[AM05] ZnAuRhZr (space group I-4m2): average Fermi velocity = 1.896 10⁵ m/s
[M06-2X] Hg4S3Se (space group Pmn2_1): computed Eg (direct) = 2.766 eV
[DFT-PBEsol] wurtzite-derived Zn2PN3, +1% uniaxial strain along [100]: E_strained − E_unstrained = 0.870 meV/atom, σ (uniaxial, tension positive) = 2.685 GPa
[DFT (r2SCAN)] CoLa2Ba (space group R3m) (remark: without LO-TO splitting): highest Γ-point phonon frequency = 143 cm-1
[DFT-PBEsol] CaSF6 (space group C2): total (electronic + ionic) dielectric constant = 8.2
[WC] TaVSi2SbP (space group P4mm): computed band gap Eg = 0.00 eV
[r²SCAN+SOC] RuGe2 (space group I4/mcm): average DOS within approximately ±0.4 eV of the Fermi level = 0.497 states/eV per atom
[DFT (r2SCAN)] Al2Ga2As3Sb (space group C2), -3% biaxial strain in the (001) plane: E_strained − E_unstrained = 18.87 meV/atom, average in-plane normal stress (+ tensile, − compressive) = -4.263 GPa